Calculated properties

DFT-r2SCAN run on tetragonal CsAgI₂ (No. 129) finished: m_h* (harmonic average over directions) = 0.673 m_0
DFT-PBEsol run on orthorhombic BaYAgS₂Se (No. 63) finished: m_h* (harmonic average over directions) = 0.497 m_0
DFT-r2SCAN run on orthorhombic ordered AlP₀.₆Sb₀.₄ (No. 44) finished: m_h* (harmonic average over directions) = 0.312 m_0
DFT-r2SCAN run on orthorhombic InAlPSb (No. 26) finished: m_h* (harmonic average over directions) = 0.225 m_0, highest phonon frequency at q = 0 for the cell used in the calculation = 424.7 cm-1
DFT-r2SCAN run on monoclinic InGa₂BAs₃P (No. 8) finished: m_h* (harmonic average over directions) = 0.119 m_0, highest phonon frequency at q = 0 for the cell used in the calculation = 612.1 cm-1, InGa₂BAs₄–InGa₂BP₄ mixing energy (Cm endmembers as reference) = 9.627 meV per atom
DFT-r2SCAN run on Na2Be2PAs (P-6m2) finished: m_h* (harmonic average over directions) = 0.362 m_0
MS-B86bl run on rhombohedral caesium nitrate (No. 155) (remark: doubtful) finished: m_h* (harmonic average over directions) = 8.910 m_0
DFT-r2SCAN run on rhombohedral Ca₂LaTaO₆ (No. 148) finished: m_h* (harmonic average over directions) = 2.870 m_0
MS-PBEl run on rhombohedral Ca₂ZrPbO₆ (No. 146) (remark: doubtful) finished: m_h* (harmonic average over directions) = 2.520 m_0
DFT (LDA) run on cubic B₄AsP₃ (No. 215) finished: m_h* (harmonic average over directions) = 0.277 m_0, G_H = 158.9 GPa, VRH Young's modulus = 363.4 GPa, highest phonon frequency at q = 0 for the cell used in the calculation = 796.8 cm-1, BP–BAs mixing energy (F4̄3m endmembers as reference) = 10.70 meV per atom, polycrystalline Poisson's ratio ν (Hill average) = 0.143
DFT-r2SCAN run on rock-salt caesium fluoride (No. 225), +0.8% [001] uniaxial strain (remark: doubtful) finished: m_h* (harmonic average over directions) = 1.959 m_0
TM run on In2Al3P5 (I-4m2) finished: m_h* (harmonic average over directions) = 0.306 m_0